V-Rh-Sn compound VRh2Sn (I4/mmm); DFT-PBEsol; net moment 0.3 μB/atom
Co-Ni-Al compound CoNi5Al2 (I4/mmm); DFT-PBEsol; net moment 0.3 μB/atom
B2 CoFe (Pm-3m); DFT-PBEsol; net moment 2.2 μB/atom; vs expt.: saturation moment per atom 2.35 μB (CsCl type (B2), atomically ordered)
MnSiO3 (manganese metasilicate) (R-3), biaxial ε∥ = +1.6%, (0001) plane; r2SCAN+rVV10; net moment 0.0 μB/atom